{"formula": "BIn3N2PSb", "sg": "#8", "xc": "PET-OMAD-S (machine-learned potential)", "average volume per atom [Å3/atom]": 18.5}
{"formula": "CsK3AuCl3", "sg": "Pm-3m", "case": "-3% biaxial strain in the (111) plane", "xc": "r2SCAN meta-GGA", "average volume per atom [Å3/atom]": 35.4}